We ran r2SCAN+rVV10 on HCl/α-quartz SiO₂(0001) (9.7 F nm⁻²) (coverage 0.70 per nm², intact) and found that its min. d(H···F), H-bond with the adsorbed molecule's Cl-H as the donor is 2.06 angstrom and its largest Δr(Cl–H) upon adsorption is 0.004 angstrom.